When Cu4Te3 (R-3m, #166) is calculated with DFT-r2SCAN, the vF (rms) is 5.33 10⁵ m/s, the plasma frequency ωp along a is 4.49 eV, the b-axis plasma frequency is 4.49 eV and the ωp (E ∥ c) is 2.23 eV.
We ran Boltzmann equation in PET-MAD, on a structure that the potential relaxed and DFT didn't on SrY3BiSi3O13 (P21, #4) (temperature: 300) and found that its mean phonon thermal conductivity κph at 300 K from the Peierls-Boltzmann equation with a learned interatomic potential is 1.03 W/m·K, its phonon thermal conductivity in the direction of highest conductivity at 300 K from Boltzmann transport calculations with an ML potential is 1.09 W/m·K, its min. principal κL (300 K, BTE, MLIP) is 0.98 W/m·K, its κL,max/κL,min at 300 K (MLIP, BTE) is 1.11, its average lattice thermal conductivity without isotope scattering at 300 K from the Boltzmann transport equation with a machine-learned interatomic potential is 1.03 W/m·K and its mean frequency-normalised phonon linewidth at 300 K from MLIP-based Boltzmann transport is 4.63 %.
We ran r²SCAN, from the elastic constants on ZnMnS2 (P-4m2) and found that its vL (polycrystal) is 5.23 km s⁻¹, its polycrystalline shear wave velocity vs is 2.61 km s⁻¹ and its Debye temperature θD calculated from elastic constants is 316 K.
We ran Boltzmann equation in r²SCAN on Ag2ZnPtO4 (P2/c, #13) (temperature: 300, grain: 50) and found that its average lattice thermal conductivity at 300 K from the Boltzmann transport equation with r2SCAN is 11.43 W/m·K, its r2SCAN BTE phonon thermal conductivity κph in the direction of poorest heat conduction at 300 K is 7.19 W/m·K, its lattice thermal conductivity anisotropy ratio κ_max/κ_min at 300 K (BTE, r2SCAN) is 2.37, its average phonon linewidth-to-frequency ratio at 300 K from the Boltzmann transport equation with r2SCAN is 1.59 % and its average lattice thermal conductivity at 300 K for a grain size of 50 nm (r2SCAN) is 5 W/m·K.
When GeSeS (I-42d, #122) is calculated with DFT-PBEsol, the K0 is 3 GPa.
We ran DFT-r2SCAN on a (0001) slab of ScTi2B6 (P6/mmm, #191) and found that its work function φ is 3.3 eV.
In experiments on Ca2SnO4 (Pbam), the band gap is 5.05 eV. When dicalcium stannate (Pmc21, #26) is calculated with DFT-HSE06, the theoretical smallest direct gap is 4.49 eV.
We ran DFT-r2SCAN on Mg2AlB4O (R-3m) and found that its theoretical density is 3.11 g/cm^3, its energy relative to competing phases is 24 meV/atom, its cohesive energy Ec is 5.18 eV per atom and its DOS at EF is 0.05 per eV per atom.
When a (211) slab of WRe (P4/nmm, #129) is calculated with DFT-PBEsol, the work function φ is 4.5 eV.
When Cs2Ni2(SeO4)3 (P213) is calculated with r²SCAN+U, the volume per atom is 15 Å³/atom.
We ran Boltzmann equation in r²SCAN+rVV10 on MgHgTe2 (R3m, #160) and found that its wave-like tunneling fraction of the lattice thermal conductivity at 300 K from the Boltzmann transport equation with r2SCAN is 5.00 %, its lattice thermal conductivity anisotropy ratio κ_max/κ_min at 300 K (BTE, r2SCAN) is 1.57, its r2SCAN BTE phonon thermal conductivity κph in the direction of poorest heat conduction at 300 K is 1.13 W/m·K, its average phonon linewidth-to-frequency ratio at 300 K from the Boltzmann transport equation with r2SCAN is 5.80 % and its average lattice thermal conductivity at 300 K from the Boltzmann transport equation with r2SCAN is 1.56 W/m·K.
We ran DFT-r2SCAN on a (100) slab of Ga2Te (P42/ncm, #138) and found that its specific surface energy is 0.6 J m-2.
When AuAlSnTe4 (I-4, #82) (temperature: 600, bands: hse06, carriers: holes, doping: 19) is calculated with phonons at Γ and the response to a field (r²SCAN+rVV10), the relative permittivity εr (static, AMSET input) is 14.3 and the effective polar optical phonon energy ħω_po is 18 meV.
We ran r²SCAN+rVV10, for the best-conducting or the mean polarisation on GaHfNI (Cmcm, #63) and found that its lowest plasmon excitation energy (polarization-averaged or polarized along the best-conducting direction) is 2.35 eV.
We ran r²SCAN+rVV10 on NaAgZnSiS4 (Pc, #7) and found that its theoretical density is 3.44 g/cm^3, its energy relative to competing phases is 13 meV/atom and its cohesive energy Ec is 3.74 eV per atom.
We ran r²SCAN+rVV10 on a (210) slab of AgGa3 (Pm-3m, #221) and found that its work function φ is 4.3 eV.